{"formula": "TaN", "sg": "P-62m", "case": "Rh_Ta center, lowest of the nonequivalent sites, elemental-reference or zero-vacancy-energy bounds for the rich limits, equilibrium with other compounds disregarded", "xc": "RPBE on r2SCAN geometries", "remark": "not checked against measurements; may not be converged with the cell's size", "solution energy (Ta-rich, Rh from bulk Rh) [eV]": 3.11, "solution energy (N-rich, Rh from bulk Rh) [eV]": 1.15}
{"formula": "In-Ga-Zn oxide (amorphous, 2:3:1 metal atomic ratio)", "case": "O atom (bonded to 1 In and 2 Ga; to 2 In and 1 Ga without the defect; 3.29 Å from the defect) at an O vacancy holding two H (charge +2; as one H on metal and a hydroxyl; the missing O was bonded to 2 In and 2 Ga; nearest metals Ga at 1.9 Å, Ga at 2.4 Å, In at 2.5 Å, In at 3.0 Å and In at 3.4 Å)", "xc": "HSE06 on r2SCAN geometries", "remark": "such values missed their lab check; a learned potential made the glass", "quadrupole coupling C_Q of ¹⁷O [MHz]": 4.87}